First-principles data

Within DFT-r2SCAN, the (001) surface of Sr4PtZr3O12 (P-1) (ending in 2 O over 2 Zr, from the bulk band edges) is found to have a valence band maximum below the vacuum level of 5.0 eV. The (0001) surface of LiTbSe2 (R-3m) (ending in half a plane of Li over Se, from the bulk band edges) was studied in DFT-r2SCAN (remark: 4f levels left out), where its valence band maximum below the vacuum level equals 4.6 eV. Within r²SCAN+rVV10, monoclinic C₆H₁₂ClCuNO₅ (010) (Cc, no. 9) (H-terminated, with Cl, O, CuCH₂, H, OH, N, O, C, C and C₂H₂ beneath, from the bulk band edges) is found to have a valence band maximum below the vacuum level of 6.8 eV. Within DFT-r2SCAN, rhombohedral Ti₂Ru₃As₂ (10-11) (R3m, no. 160) (Ti-terminated, with Ru, As, Ru, Ti and Ru beneath, from the bulk band edges) is found to have a valence band maximum below the vacuum level of 3.2 eV. A (001) slab of orthorhombic rubidium ruthenate(VI) (Rb₂RuO₄) (Pnma, no. 62) (Rb-terminated, with 2 O beneath, from the bulk band edges) was studied in DFT-HSE06, where its valence band maximum below the vacuum level equals 4.5 eV. A (110) slab of byströmite (magnesium antimonate) (terminated by 3 O, with Mg₂Sb₄O₆ beneath, from the bulk band edges) was studied in DFT-HSE06, where its valence band maximum below the vacuum level equals 9.3 eV. The (011) surface of EuCl2 (Pnma) (ending in Cl over Cl and Eu, from the bulk band edges) was studied in r²SCAN+rVV10, where its valence band maximum below the vacuum level equals 3.8 eV. Within DFT-r2SCAN, the (010) surface of Ca5Al2Si3O14 (C2/c) (ending in 2 O (out of 8 O) over 6 O (out of 8 O) and Ca, from the bulk band edges) is found to have a valence band maximum below the vacuum level of 6.0 eV. Within DFT-HSE06, rhombohedral Ba₂Zr₇O₁₆ (10-11) (R-3, no. 148) (Zr-terminated, with O beneath, from the bulk band edges) is found to have a valence band maximum below the vacuum level of 5.7 eV. tetragonal ordered CdTe₀.₂S₀.₈ (100) (I-4m2, no. 119) (Cd₅TeS₄-terminated, with Cd₅TeS₄ beneath, from the bulk band edges) was studied in DFT-HSE06, where its valence band maximum below the vacuum level equals 5.9 eV. Within DFT-HSE06, orthorhombic NaGe₃P₃ (011) (Pmc2₁, no. 26) (Ge-terminated, with Na beneath, from the bulk band edges) is found to have a valence band maximum below the vacuum level of 4.8 eV. Within DFT-HSE06, the (011) surface of wolframite-type ScNbO4 (P2/c) (ending in O over Sc, from the bulk band edges) is found to have a valence band maximum below the vacuum level of 7.0 eV.